Computed values

MACE-MPA-0 (machine-learned potential) gives the (110) facet of CrZn4 (space group No. 87) (12.6 Å slab) a surface energy of 0.9 J/m². GGA-PBEsol gives the (10-10) surface of YAgSn (space group P63mc) (4.0 Å film) a N(E) within ~0.2 eV of EF of 1.037 states/eV per atom. r²SCAN gives a C-for-N substitution (CN) (site 2 of 3) in In4N3P (space group No. 6) (substitution level 1/12) a ΔE_sub of 2.4 eV. GGA-PBEsol predicts that an In-for-Sb substitution (InSb) in Zr6CuSb2 (space group No. 189) (dopant: In, 25%) has a N(E) within ~0.4 eV of EF of 0.976 states/eV per atom. r²SCAN gives a neutral Pt interstitial in CaPtGe (space group P31m) (27-atom cell, from the pure elements) an E_f of 0.9 eV. HSE gives a neutral Pd vacancy defect (VPd) (site 1 of 3) in Ca2Pd4CuAs3 (space group No. 115) (30 atoms per supercell, pure elements as reference) (remark: doubtful: it includes the strain energy of another functional's geometry) an E_f of 1.4 eV. r²SCAN+rVV10 predicts that an In-for-Ge substitution (InGe) (site 1 of 2) in Al2Ge2O7 (space group No. 11) (substitution level 1/8) has a cell spin magnetic moment of 1 μB and a maximum local spin moment of 0.434 μB. PET-MAD-S 1.6 (machine-learned potential) gives Rb2WClBr5 (space group No. 107) a bulk modulus B of 14 GPa. HSE predicts that a Fe-for-Ge substitution (FeGe) in ScGeNbO6 (space group No. 102) (dopant: Fe, 12.5%) has a lattice parameter along the a axis of 4.657 angstrom, a c of 9.092 angstrom, an average bond length at the dopant site (6 nearest neighbors) of 1.925 angstrom and a relative change in volume per atom of 0.345 %. r²SCAN+rVV10 predicts that the (110) surface of Ga2V2O7 (space group C2/m) (9.7 Å film) has a total magnetic moment per atom of 0.2 μB/atom. r²SCAN+SOC predicts that the (100) surface of BaAuAgGe2 (space group I-4m2) (6.9 Å film) has a N(E) within ~0.2 eV of EF of 0.531 states/eV per atom. PBEsol+D3(BJ) predicts that Ga4PBiSb2 (space group P-42m) has a mean atomic volume of 26 Å3/atom. DFT-LDA gives neutral interstitial S (S_i) in Sc6S5 (space group No. 12) (periodic cell with 33 atoms) a N(E) within ~0.4 eV of EF of 0.532 states/eV per atom. r²SCAN+rVV10 predicts that a neutral Ni vacancy defect (VNi) (12-fold site) in Ni5InP (space group No. 123) (periodic cell with 28 atoms) has a N(E) within ~0.4 eV of EF of 0.408 states/eV per atom. r²SCAN-L gives I substituting for Te (next to 4 Ge and 2 Sn) in Sn3Ge3Se4Te2 (space group Cm) (1 in 6) (remark: doubtful: it includes the strain energy of another functional's geometry) a ΔE_sub of 0.6 eV. HSE predicts that a neutral H interstitial defect (H_i) in Ba4Ca3Mg (space group No. 123) (periodic cell with 32 atoms) has a N(E) within ~0.4 eV of EF of 1.087 states/eV per atom.